[DFT-HSE06] Ag2SnTeO6 (R3) (remark: without LO-TO splitting): top zone-centre optical mode = 684 cm⁻¹
[MACE-MPA-0 (machine-learned potential)] ZnSi (R-3m, no. 166) (remark: without LO-TO splitting): top zone-centre optical mode = 159 cm⁻¹
[DFT-PBEsol] NbTi5N6 (P-3m1, no. 164) (remark: without LO-TO splitting): top zone-centre optical mode = 599 cm⁻¹
[r2SCAN+D3(BJ)] ordered Zr0.5Ti0.5S3 (Pm, no. 6), +5.4% shear strain between [010] and [001] (remark: without LO-TO splitting): top zone-centre optical mode = 576 cm⁻¹
[DFT-PBEsol] Al4Ti5Y (P4/mmm, no. 123) (remark: without LO-TO splitting): top zone-centre optical mode = 313 cm⁻¹
[DFT-r2SCAN] La2Rb2SSe3 (P3m1, no. 156), on the lattice of Cs2La2SSe3 (remark: without LO-TO splitting): top zone-centre optical mode = 226 cm⁻¹
[DFT-PBEsol] high-temperature tetragonal niobium oxide phosphate (remark: without LO-TO splitting): top zone-centre optical mode = 1153 cm⁻¹
[DFT-PBEsol] SiZrCN (R3m) (remark: without LO-TO splitting): top zone-centre optical mode = 722 cm⁻¹
[DFT-HSE06] ZnAgCuGeS4 (I-4, no. 82), +1.12% shear strain between [110] and [001] (remark: without LO-TO splitting): top zone-centre optical mode = 380 cm⁻¹
[DFT-r2SCAN] VGa3O7 (R3m, no. 160), -1% biaxial strain in the (11-20) plane (remark: without LO-TO splitting): top zone-centre optical mode = 1019 cm⁻¹
[PET-OMat-S (machine-learned potential)] MgCd3S2Se2 (R3m), +1% biaxial strain in the (0001) plane (remark: without LO-TO splitting): top zone-centre optical mode = 273 cm⁻¹
[PET-OMAD-S (machine-learned potential)] PtSr2H4 (I4/mmm, no. 139) (remark: without LO-TO splitting): top zone-centre optical mode = 1982 cm⁻¹
[PET-OMat-S (machine-learned potential)] Cu4AuHf (F-43m, no. 216), -1% biaxial strain in the (001) plane (remark: without LO-TO splitting): top zone-centre optical mode = 343 cm⁻¹
[DFT-r2SCAN] Sr3Ti2SnO9 (P-3m1), -3.6% uniaxial strain along [11-20] (remark: without LO-TO splitting): top zone-centre optical mode = 863 cm⁻¹
[PET-OMat-S (machine-learned potential)] InMoZr2 (P4/mmm, no. 123) (remark: without LO-TO splitting): top zone-centre optical mode = 213 cm⁻¹
[DFT-PBEsol] Zn5CuPt2 (I4/mmm, no. 139) (remark: without LO-TO splitting): top zone-centre optical mode = 225 cm⁻¹
[PET-OMAD-S+D3(BJ) (machine-learned potential)] GaRbPH (P63mc, no. 186) (remark: without LO-TO splitting): top zone-centre optical mode = 1695 cm⁻¹
[DFT-HSE06] aluminum (Al) (P6/mmm, no. 191) (remark: without LO-TO splitting): top zone-centre optical mode = 320 cm⁻¹
[MACE-MPA-0 (machine-learned potential)] GaAu2Mn (Fm-3m, no. 225), +2.4% uniaxial strain along [110], other dimensions held (remark: without LO-TO splitting): top zone-centre optical mode = 150 cm⁻¹
[DFT-r2SCAN] zirconium mononitride (ZrN) (P63/mmc, no. 194) (remark: without LO-TO splitting): top zone-centre optical mode = 623 cm⁻¹
[DFT-r2SCAN] BeMgGe2As4 (I-4, no. 82) (remark: without LO-TO splitting): top zone-centre optical mode = 475 cm⁻¹
[DFT-r2SCAN] Hf2Ta3Pt (R-3m) (remark: without LO-TO splitting): top zone-centre optical mode = 245 cm⁻¹
[DFT-r2SCAN] Ag2SrTe2 (P-3m1, no. 164) (remark: without LO-TO splitting): top zone-centre optical mode = 128 cm⁻¹
[DFT-r2SCAN] Sc2CuAuTe4 (I-42m, no. 121) (remark: without LO-TO splitting): top zone-centre optical mode = 240 cm⁻¹
[MACE-MPA-0 (machine-learned potential)] V5Ti (C2/m, no. 12) (remark: without LO-TO splitting): top zone-centre optical mode = 251 cm⁻¹
[PET-OMat-S (machine-learned potential)] Y4FeRuNi2 (I4/mmm) (remark: without LO-TO splitting): top zone-centre optical mode = 191 cm⁻¹
[DFT-r2SCAN] Ti3Cu2 (I4/mmm), at 4 GPa (remark: without LO-TO splitting): top zone-centre optical mode = 308 cm⁻¹
[MACE-MPA-0 (machine-learned potential)] BAl3Sb4 (R3m, no. 160), at 0.5 GPa (remark: without LO-TO splitting): top zone-centre optical mode = 456 cm⁻¹
[PET-MAD-S 1.6 (machine-learned potential)] BaAgGa3 (I-4m2), on the lattice of BaMgGa3 (remark: without LO-TO splitting): top zone-centre optical mode = 154 cm⁻¹
[DFT-HSE06] AuPtCa2P2 (P-6m2, no. 187), +1.5% biaxial strain in the (001) plane (remark: without LO-TO splitting): top zone-centre optical mode = 304 cm⁻¹
[PET-OMAD-S (machine-learned potential)] Ir3Nb2Mg (P4/mmm, no. 123) (remark: without LO-TO splitting): top zone-centre optical mode = 311 cm⁻¹
[PET-OMat-S (machine-learned potential)] SnInAgTe4 (I-4, no. 82) (remark: without LO-TO splitting): top zone-centre optical mode = 176 cm⁻¹